Formula, System, Theory, Remark, "Hf 4f7/2 binding energy (referenced to the vacuum level of the adsorbate-free surface, calibrated to one measured line) [eV]"
amorphous HfO2 surface at a coverage of 6.7 OH per nm², "surface Hf atom (bonded to 7 O; 2.6 Å below the adsorbate-free surface's top heavy atom) beside intact adsorbed Ta(NMe2)5, surface coverage 0.84 nm⁻²", HSE06 ΔSCF on r2SCAN+rVV10 geometries, "its lab check passed, but had no case like this; one small patch, and a learned potential made the glass; its calibration, in a metal, may not carry over; a bond of the surface opens; less sure for a transition metal in a compound", 21.09